{"formula": "ReFe3B2", "sg": "P6/mmm", "xc": "PBE", "ρ [g/cc]": 10.80, "formation energy ΔE_cp relative to the most competing phases [meV/atom]": 244, "cohesive energy of the solid [eV per atom]": 5.90, "DOS(E_F) [per eV per atom]": 0.70}
{"formula": "V₂SbTe", "sg": "Pmm2", "xc": "PBEsol", "ρ [g/cc]": 7.22, "DOS(E_F) [per eV per atom]": 0.70}
{"formula": "LiMoO₂", "sg": "P2₁/m", "xc": "r2SCAN", "ρ [g/cc]": 6.12, "cohesive energy of the solid [eV per atom]": 5.31, "DOS(E_F) [per eV per atom]": 0.11}
{"formula": "K₂FeO₄", "sg": "Pnma", "experiment": "density = 2.829 g/cm³", "xc": "r2SCAN", "ρ [g/cc]": 2.90, "formation energy ΔE_cp relative to the most competing phases [meV/atom]": -99, "cohesive energy of the solid [eV per atom]": 4.10}
{"formula": "KAuSe", "sg": "Cmcm", "xc": "PBE", "ρ [g/cc]": 5.37, "formation energy ΔE_cp relative to the most competing phases [meV/atom]": -40, "cohesive energy of the solid [eV per atom]": 2.93}
{"formula": "hexagonal perovskite RbNiCl₃", "xc": "r2SCAN", "ρ [g/cc]": 3.34, "formation energy ΔE_cp relative to the most competing phases [meV/atom]": -33, "cohesive energy of the solid [eV per atom]": 3.44}
{"formula": "EuAu2Al2", "sg": "P4/nmm", "xc": "r2SCAN", "ρ [g/cc]": 9.69, "cohesive energy of the solid [eV per atom]": 3.98, "DOS(E_F) [per eV per atom]": 0.64}
{"formula": "Sr₃CeS₇", "sg": "Imm2", "xc": "r²SCAN+rVV10", "ρ [g/cc]": 3.79, "formation energy ΔE_cp relative to the most competing phases [meV/atom]": 4, "cohesive energy of the solid [eV per atom]": 4.81}
{"formula": "RbAuI₂", "sg": "I4̄2m", "xc": "r²SCAN+rVV10", "ρ [g/cc]": 5.60, "cohesive energy of the solid [eV per atom]": 2.75}
{"formula": "NaCu₂Ni₂Te₃", "sg": "P6̄m2", "xc": "r2SCAN", "ρ [g/cc]": 6.48, "formation energy ΔE_cp relative to the most competing phases [meV/atom]": 91, "cohesive energy of the solid [eV per atom]": 3.36, "DOS(E_F) [per eV per atom]": 0.56}
{"formula": "Ni₇B₃", "sg": "P6₃mc", "xc": "PBE", "ρ [g/cc]": 7.98, "formation energy ΔE_cp relative to the most competing phases [meV/atom]": 13, "cohesive energy of the solid [eV per atom]": 5.47, "DOS(E_F) [per eV per atom]": 0.53}
{"formula": "Cs₂PbMgBr₆", "sg": "Fm3̄m", "xc": "r²SCAN+rVV10", "ρ [g/cc]": 4.61, "cohesive energy of the solid [eV per atom]": 3.21}
{"formula": "Ac₂Ti₃O₉", "sg": "P4/mmm", "xc": "r2SCAN", "ρ [g/cc]": 6.72, "formation energy ΔE_cp relative to the most competing phases [meV/atom]": 24, "cohesive energy of the solid [eV per atom]": 6.89}
{"formula": "GdMgPb", "sg": "I4/mmm", "xc": "r2SCAN", "ρ [g/cc]": 8.00, "cohesive energy of the solid [eV per atom]": 3.39, "DOS(E_F) [per eV per atom]": 0.328}
{"formula": "Cs₂CrO₄", "sg": "C2/m", "experiment": "Cs2CrO4 (Pnma): density = 4.23 g/cm³ (298 K)", "xc": "PBE", "ρ [g/cc]": 3.96, "formation energy ΔE_cp relative to the most competing phases [meV/atom]": 22, "cohesive energy of the solid [eV per atom]": 4.61}
{"formula": "CaCoSi2O6", "sg": "C2/c", "xc": "r²SCAN+U", "ρ [g/cc]": 3.75, "formation energy ΔE_cp relative to the most competing phases [meV/atom]": -10}
{"formula": "CsCrBr₃", "sg": "P6₃/mmc", "xc": "PBE", "ρ [g/cc]": 4.19, "formation energy ΔE_cp relative to the most competing phases [meV/atom]": 73, "cohesive energy of the solid [eV per atom]": 2.93}
{"formula": "NaLuSi₂O₄(OH)₄", "sg": "P2₁", "xc": "r²SCAN+rVV10", "ρ [g/cc]": 4.39, "cohesive energy of the solid [eV per atom]": 5.34}
{"formula": "Ta₄NiP", "sg": "P4/mcc", "xc": "r²SCAN+rVV10", "ρ [g/cc]": 14.72, "formation energy ΔE_cp relative to the most competing phases [meV/atom]": 120, "cohesive energy of the solid [eV per atom]": 7.49, "DOS(E_F) [per eV per atom]": 0.65}
{"formula": "MnAuF₆", "sg": "I4/mmm", "xc": "r²SCAN+U", "ρ [g/cc]": 4.39}
{"formula": "Na₅Cu₄O₉", "sg": "C2/m", "xc": "r2SCAN", "ρ [g/cc]": 4.11, "formation energy ΔE_cp relative to the most competing phases [meV/atom]": 41, "cohesive energy of the solid [eV per atom]": 3.71}
{"formula": "TeO₂", "sg": "P2₁2₁2₁", "experiment": "TeO2 (phase not stated): density = 5.91 g/cm³ (one of two forms listed, form not named)", "xc": "r²SCAN+D4", "ρ [g/cc]": 5.75, "formation energy ΔE_cp relative to the most competing phases [meV/atom]": -60}
{"formula": "RbLiTe", "sg": "P6₃/mmc", "xc": "r2SCAN", "ρ [g/cc]": 3.55, "formation energy ΔE_cp relative to the most competing phases [meV/atom]": 38, "cohesive energy of the solid [eV per atom]": 2.75}
{"formula": "NiMn2WO6", "sg": "R3", "xc": "PBE", "ρ [g/cc]": 6.71, "formation energy ΔE_cp relative to the most competing phases [meV/atom]": 158, "cohesive energy of the solid [eV per atom]": 5.50}